{"compound": "Cs2HgCl", "space_group": "Cmcm, #63", "method": "PET-OMat-S (machine-learned potential)", "formation energy per atom [eV per atom]": -1.16}
{"compound": "Ag2SiSe3", "space_group": "Cmc21, #36", "method": "BLYP", "remark": "doubtful: it includes the strain energy of another functional's geometry", "formation energy per atom [eV per atom]": -0.26}
{"compound": "Ga2AlTe3", "space_group": "C2/m, #12", "method": "r2SCAN+D3(BJ)+SOC", "remark": "doubtful: it includes the strain energy of another functional's geometry", "formation energy per atom [eV per atom]": -0.43}
{"compound": "Ni6SiGa", "space_group": "P4/mmm, #123", "method": "TM", "formation energy per atom [eV per atom]": -0.45}
{"compound": "NaLi3Be2Te2S2", "space_group": "Cm, #8", "method": "PET-MAD-S 1.6 (machine-learned potential)", "formation energy per atom [eV per atom]": -1.06}
{"compound": "barium titanium sulfide (BaTiS3)", "space_group": "R-3c, #167", "method": "r2SCAN", "formation energy per atom [eV per atom]": -1.92}
{"compound": "ZrIrNiSi2", "space_group": "I-4m2, #119", "method": "r2SCAN", "formation energy per atom [eV per atom]": -0.90}
{"compound": "Mn6N", "space_group": "P-31m", "method": "r2SCAN", "remark": "doubtful: a missing or small moment may come from starting with too little spin, or none", "formation energy per atom [eV per atom]": 0.28}
{"compound": "LiAgTe", "space_group": "Cmme, #67", "method": "MACE-MPA-0 (machine-learned potential)", "formation energy per atom [eV per atom]": -0.51}
{"compound": "Cd2Zn2Se3Te", "space_group": "C2", "method": "PBEsol", "formation energy per atom [eV per atom]": -0.55}
{"compound": "CaZnAsF", "space_group": "P4/nmm", "method": "PET-MAD-S 1.6 (machine-learned potential)", "formation energy per atom [eV per atom]": -2.08}
{"compound": "MgCdPb2Sb4", "space_group": "I-4", "method": "r2SCAN", "formation energy per atom [eV per atom]": -0.07}
{"compound": "Sn3Si2Ge2C3", "space_group": "Cm", "method": "r2SCAN", "formation energy per atom [eV per atom]": 0.48}
{"compound": "NaZnAs", "space_group": "P-6m2, #187", "method": "HSE06", "formation energy per atom [eV per atom]": -0.47}
{"compound": "LaN2", "space_group": "I4/mmm, #139", "method": "r2SCAN", "formation energy per atom [eV per atom]": -0.99}
{"compound": "Ba2CdBi2", "space_group": "Cmc21, #36", "method": "WC", "formation energy per atom [eV per atom]": -0.79}
{"compound": "CaLiBi", "space_group": "I4/mmm", "method": "TPSS", "remark": "doubtful: it includes the strain energy of another functional's geometry", "formation energy per atom [eV per atom]": -0.72}
{"compound": "Mg6AlIn", "space_group": "P4/mmm, #123", "method": "OFR2", "formation energy per atom [eV per atom]": -0.05}
{"compound": "Ba2Ca2SbTe2Cl", "space_group": "I4/mmm", "method": "PET-MAD-S 1.6 (machine-learned potential)", "formation energy per atom [eV per atom]": -1.91}
{"compound": "Ni4Mg3In5", "space_group": "P-43m", "method": "r2SCAN+rVV10", "formation energy per atom [eV per atom]": -0.11}
{"compound": "LaInS2", "space_group": "R-3m, #166", "method": "HSE06", "remark": "doubtful: it includes the strain energy of another functional's geometry", "formation energy per atom [eV per atom]": -1.40}
{"compound": "Ga2S5", "space_group": "C2/m, #12", "method": "r2SCAN+D3(BJ)", "formation energy per atom [eV per atom]": -0.52}
{"compound": "La2CuZn", "space_group": "Pmm2, #25", "method": "HSE06", "remark": "doubtful: it includes the strain energy of another functional's geometry", "formation energy per atom [eV per atom]": -0.19}
{"compound": "Ni2Ta4S11O", "space_group": "Cm, #8", "method": "r2SCAN", "formation energy per atom [eV per atom]": -0.96}